Calculated properties

lanthanum silver sulfide La₅AgS₈ (F-43m); HSE06; computed band gap E_g: 3.06 eV
intermetallic ZrAuCuIn (F-43m); PBEsol (remark: without LO-TO splitting); highest optical phonon frequency at Γ: 158 cm⁻¹